Si, O_i-Zn_Si complex, minimum-energy configuration at every charge state
functional: DFT-HSE06
relaxation volume in charge state 0: 6.7 Å³
lower bound over defect orientations of the formation energy change per unit tensile biaxial strain in the (001) plane, defect charge 0: -121 meV/%
largest (most positive or least negative) strain derivative of the formation energy among defect orientations, (001) biaxial tension, q = 0: 89 meV/%
minimum ∂E_form/∂ε over orientations, uniaxial tension along [110] with lateral relaxation, charge state 0: -76 meV/%
strain sensitivity of the defect formation energy under [110] uniaxial tensile stress, signed maximum over orientations (q = 0): 159 meV/%

freestanding (110)-oriented rutile TiO2 (P42/mnm) film 4 cation layers thick, double-sided adsorption, 1 H2O per side per (2×1) cell of 38 Å²
functional: r²SCAN+rVV10
remark: not checked against measurements
surface stress along the 5.90 Å cell edge (tensile positive): 1.23 N/m
τ⊥ (surface stress normal to the 5.90 Å cell edge, tension positive): 1.93 N/m
absolute shear surface stress along the 5.90 Å lattice vector: 0.02 N/m

fragmentation of adsorbed CHCHC into CHC and CH adspecies on Si-terminated Mo3Si(110)
functional: rev-vdW-DF2
remark: this method missed its lab check
transition-state energy relative to the adsorbed reactant: 1.69 eV

S at the coincidence interface of Rh(111) with O-terminated α-quartz SiO2(0001), one solute atom per 0.81 nm², matched at 13:4 surface cells, rotated by 13.9°, SiO2 strained by -1.5% and -1.5%
functional: RPBE
remark: the same calculation in r2SCAN missed its lab check; an idealized interface, with no sites tried inside the SiO2; the fracture surfaces are metastable; the bare oxygen-rich face may have a lower form
Rice-Wang change in work of separation per solute atom, solute on the Rh fracture surface (negative if embrittling): -2.71 eV

gas-phase reaction Si(NHEt)(NMe2)3 → SiH(NMe2)3 + HN=CHMe
functional: transition-state theory on ωB97M-V//PBE0-D3(BJ)
remark: not checked against measurements
log10 k_uni (s⁻¹) in the high-pressure limit at 200 °C: -23.0
log10 k_uni (s⁻¹) in the high-pressure limit at 300 °C: -16.7
log10 k_uni (s⁻¹) in the high-pressure limit at 400 °C: -12.3

Ru(0001) surface step *Ru(acac)2 + *O → *Ru(CH3C(O)CHC(CH2)O)(acac) + *OH, acac: acetylacetonate
functional: harmonic transition-state theory on optB88-vdW//rev-vdW-DF2
remark: the same calculation in rev-vdW-DF2 missed its lab check on barriers
200 °C forward rate constant per site at unit coverages, log10(k/s⁻¹): 2.8
300 °C forward rate constant per site at unit coverages, log10(k/s⁻¹): 4.8
400 °C forward rate constant per site at unit coverages, log10(k/s⁻¹): 6.3
log10 of the backward rate constant in site⁻¹ s⁻¹ at 300 °C and unit coverages: 4.6

H3O⁺-assisted cleavage of the Ge–O bond by HF in water for the Ge(OH)F2-OGe(OH)3 cluster model of GeO2, extra explicit H2O: 3, etchant: 1 mol/L, preassociated, mechanism: associative
functional: PBE0-D3(BJ)/SMD//B3LYP-D4
remark: this method missed its lab check
ΔG of the product complex vs. separated reactants (25 °C): 3.5 kJ/mol

gaseous SiH(NEt2), name: (diethylamido)hydridosilicon
functional: ωB97M-V//ωB97X-D3(BJ)
Si(3p) character of the hole left by vertical ionisation: 52 %
Si(3s) character of the hole left by vertical ionisation: 26 %
H(1s) character of the hole left by vertical ionisation: 14 %
r_rms of the orbital vacated on vertical ionisation: 1.6 angstrom

reaction SiCH3* → CH3* + Si* on Co/Si-terminated CoSi(100) precovered with 7.7 O per nm², slab area 1.17 × 10⁻¹⁴ cm² per cell
functional: r²SCAN+rVV10//rev-vdW-DF2
remark: the same calculation in rev-vdW-DF2 missed its lab check on clean surfaces' barriers; the surface itself rearranges; the energy of spin polarization is rev-vdW-DF2's; the layer rearranges into a lower form than its reference; the layer has a lower arrangement that the search missed; counts from the reactant's rearranged layer; the slab's lower magnetic state isn't used
transition-state energy relative to the adsorbed reactant: 1.62 eV
transition-state energy relative to the separately adsorbed products: 1.57 eV

BaLiGe2 in #62, r2SCAN cell and atomic positions, with c > a > b
functional: r²SCAN + Boltzmann transport with a constant mean free path
remark: not checked against measurements
three-axis average of the transverse orbital MR at a field-mean free path product of 100 T nm: 0.69 %
three-axis average of the transverse orbital MR at a field-mean free path product of 1000 T nm: 32 %
orbital Δρ/ρ (B ∥ I, three-axis average, Bℓ = 100 T nm): 0.47 %
orbital Δρ/ρ (B ∥ I, three-axis average, Bℓ = 1000 T nm): 17 %

the first intermediate in the aqueous cleavage of the In-O bond of In(OH)2(H2O)-OGa(OH)2(H2O) (a cluster model of an oxide of In, Ga, Zn or Sn, such as IGZO or ITO) by oxalic acid, 3 further explicit waters, etchant at 1 mol/L, a path on which the metal first binds the new group; at this point: with the bond whole and a new group other than water on the metal
functional: B3LYP-D4/C-PCM
indium–oxygen separation along the bond to the leaving group: 2.127 angstrom

gas-phase reaction Al(N(CH3)2)2Cp → Al(N(CH3)2)2 + Cp
functional: a collision-limit estimate on ωB97M-V//PBE0-D3(BJ) with Lindemann falloff
remark: not checked against measurements
log k upper limit (base 10, k in s⁻¹) at 300 °C and 100 Pa N2: -10.3

In-Ga-Zn oxide (amorphous, 1:1:4 metal atomic ratio), Ga atom (bonded to 4 O at 1.80 to 1.87 Å), quenched, defect-free, sample ID 3
functional: LAK on r²SCAN geometries
remark: such values missed their lab check; a learned potential made the glass
NQCC C_Q for Ga-71: -17.3 MHz

GaN, N_i-N_i complex, charge state +2, Cs symmetry
functional: RPBE at r²SCAN's lattice
remark: the defect has a further local mode, which wasn't calculated
smallest bond length r(N–N) in the defect center: 1.290 angstrom

[AgI3]²⁻(aq), trigonal planar, singlet
functional: ωB97M-V/SMD//B3LYP-D4 with no outer waters
Ag IAO atomic charge: 0.48 e
average intrinsic atomic orbital (IAO) charge per I ligand: -0.83 e

W native oxide, modeled as a-WO3 with 4.1 OH/nm², butanal adsorbed, 1.46 nm² of surface per supercell
functional: transition-state theory on optB88-vdW//r²SCAN+rVV10
remark: not checked against measurements; one patch of a glass that a learned potential made
molecular desorption activation energy from the local Arrhenius slope at 250 °C: 1.05 eV
base-10 logarithm of the rate constant for desorption of the intact molecule in s⁻¹ at 150 °C: 4.7
base-10 logarithm of the rate constant for desorption of the intact molecule in s⁻¹ at 250 °C: 7.2
base-10 logarithm of the rate constant for desorption of the intact molecule in s⁻¹ at 350 °C: 8.8
base-10 logarithm of the rate constant for desorption of the intact molecule in s⁻¹ at 450 °C: 9.9

clean Cu(111), reaction [I]* + Ru(EtCp)2 → EtCp* + [I]Ru(EtCp) (Ru(EtCp)2 = bis(ethylcyclopentadienyl)ruthenium) at a full inhibitor layer of iodoethane (bound by EtI → C2H5* + I*; 2.7 per nm²), less one molecule per cell,, cell footprint 1.48 nm², gas pressure set to 10 Pa
functional: transition-state theory on r²SCAN+rVV10
remark: not checked against measurements; an unconfirmed saddle; with estimated vibrations
common logarithm of the net per-site reaction rate in s⁻¹ at 150 °C, competition from other reactions ignored: -27.2
common logarithm of the net per-site reaction rate in s⁻¹ at 250 °C, competition from other reactions ignored: -21.5
common logarithm of the net per-site reaction rate in s⁻¹ at 350 °C, competition from other reactions ignored: -17.6

Si_Hf defect in a free-standing 1T-HfS2 monolayer
functional: DFT-HSE06
remark: a lower bound, as the guest's own compounds aren't counted; not checked against measurements
E_form of the neutral defect, Hf-rich, Si reference: diamond-structure bulk: 4.33 eV
E_form of the neutral defect, S-rich, Si reference: diamond-structure bulk: -0.98 eV

α-quartz SiO2(10-10) with 7.6 vicinal silanols per nm², recoil ejection of OH from the surface, whole OH group kicked along the outward surface normal, 1 O–Si bond to the surface, group's O atom 0.01 Å below the topmost atom, 1.31 nm² cell, 0 K
functional: r²SCAN molecular dynamics
remark: not checked against measurements; the threshold for a recoil of one of its atoms alone could be quite different
threshold energy for recoil ejection: 7.48 eV
Eth(recoil)/E_removal(frozen atoms): 1.17

silicon-rich a-SiN:H ([H] = 13 at.%, cell composition Si52N56H16), reaction Si-H + H2O → Si-OH + H2 of one molecule with one Si-H bond, at one 1.48 Å bond picked as typical, with the attacked Si bonded to 1 H, 2 N and 1 Si, and the leaving H to 1 Si
functional: r²SCAN on r²SCAN+rVV10 geometries
remark: the same calculation in r2SCAN+rVV10 missed its lab check on reaction energies; the glass is a bond-switching model
E_products − E_reactants (free molecule and empty glass as reactants, byproduct removed to the gas phase): -0.90 eV

ZnO, V_Zn-V_O complex, charge +2, spin 1, about Cs symmetry, nucleus: Zn with 4 O at 1.90 to 2.00 Å, 4.69 Å from the atom with the most spin
functional: r²SCAN on HSE06 geometries
quadrupole coupling constant of ⁶⁷Zn: -12.0 MHz
net spin within the atom's Voronoi cell: 0.010 electrons

the reaction CCCC* → 2 C2* on Al/Co-terminated CoAl(110)
functional: r²SCAN+rVV10//rev-vdW-DF2
remark: not checked against measurements; the program warned about an electronic state; the slab's lower magnetic state isn't used
reaction energy at infinite separation of the adsorbed species: 0.56 eV

slab model of the tetragonal Hf0.5Zr0.5O2 (100) surface (P42/nmc, free-standing, 8 cation layers), hkl for a 3.6 × 3.6 × 5.2 Å cell, Hf/Zr planes alternating, 3 × (O → 2 F) per face per 37 Å²
functional: one-shot HSE06 on r²SCAN+rVV10 orbitals and geometries
remark: not checked against measurements; it may have no barrier to the lower form; rough, as the bare film leaves this phase; only metastable
ΔE per O → 2 F exchange vs. the bare slab (HF in, H2O out, negative if favorable): -1.515 eV

ordered In0.125Al0.875N in #8, H_N, at the 4b lattice site of an ordered alloy, surrounded by 3 aluminum and 1 indium atoms averaging 1.92 Å from the site
functional: DD-RSH-CAM
(2+/0) defect level above the top of the valence band: 3.04 eV
(2+/0) defect level below the bottom of the conduction band: 2.19 eV
(0/-) defect level above the top of the valence band: 5.10 eV
(0/-) defect level below the bottom of the conduction band: 0.12 eV